Calculated properties

With DFT-LDA, we obtain for AlIn3Sn2S2 (C2, #5) a DOS within ~0.2 eV of EF of 0.069 states/eV per atom.
Calculations on BaAl2S4 (I422, #97) with PBEsol+SOC yield a ΔEf of -1.51 eV/atom.
With PET-OMAD-S (machine-learned potential), we obtain for In3P2As (C222, #21) a ΔEf of -0.20 eV/atom.
Calculations on GdPt5Al2 (I4/mmm, #139) with DFT-LDA yield a DOS within ~0.2 eV of EF of 0.231 states/eV per atom, a spin polarization near the Fermi level of -4.22 % and a largest local spin magnetic moment μ_spin of 6.924 μB.
Calculations on La3ZnIn2 (P4/mmm, #123) with BEEF-vdW yield an atomic volume of 30.0 Å^3/atom.
Calculations on VW3 (P4/mmm, #123) with MACE-MPA-0 (machine-learned potential) yield a ΔEf of -0.08 eV/atom.
With DFT (PBEsol), we obtain for HfFe5 (F-43m, #216) (+2.4% uniaxial strain along [110]) a magnetic moment per atom of 1.69 μ_B/atom.
With PET-OMat-S (machine-learned potential), we obtain for CoAg4Sn (C2/m, #12) a ΔEf of 0.17 eV/atom.
With r2SCAN meta-GGA, we obtain for La4Hf3ZrGe4 (C2/m, #12) a ρ_calc of 8.067 g cm⁻³, a nearest-neighbor distance averaged over all atoms of 2.981 Å, a lattice parameter a of 6.066 Å, a b of 16.47 Å, a cell length c of 6.068 Å and an angle β between the conventional lattice vectors a and c of 90.51 °.
Experiment gives unstrained ZnSe (wurtzite, P63mc) a band gap of 2.8 eV (0 K, direct). Calculations on wurtzite ZnSe (P63mc, #186) (-3% biaxial strain in the (10-10) plane) with r2SCAN+D4 yield a calculated Eg^dir of 2.034 eV.
With PET-OMat-S (machine-learned potential), we obtain for KLiTlSb (R3m) (remark: without LO-TO splitting) a highest-frequency Γ mode without LO–TO splitting of 316 1/cm.
Calculations on WTa2Mo3 (Cmm2, #35) with HSE06 hybrid DFT yield a DOS within ~0.2 eV of EF of 0.451 states/eV per atom, an isotropic shear modulus μ (Hill approximation) of 101.3 GPa, an isotropic Young's modulus in the Voigt–Reuss–Hill (VRH) scheme of 269.3 GPa, a polycrystalline Poisson's ratio ν (Hill average) of 0.329, a polycrystalline longitudinal sound velocity of 5.297 km/s and a shear sound speed (polycrystalline) of 2.673 km/s.
With HSE06 hybrid DFT, we obtain for BaPdHgGa (R3m, #160) a ΔEf of -0.59 eV/atom.
With r2SCAN+D3(BJ), we obtain for HfVInC (P-3m1) (on the lattice of TiVInC) a DOS within ~0.2 eV of EF of 0.545 states/eV per atom.
Calculations on Hg3ZnS2Te2 (Pmm2, #25) (+2.4% biaxial strain in the (001) plane) with DFT (PBEsol) yield an atomic volume of 28.3 Å^3/atom.
With r2SCAN meta-GGA, we obtain for In5GaP5As (P3m1, #156) (+1% biaxial strain in the (11-20) plane) an atomic volume of 25.6 Å^3/atom.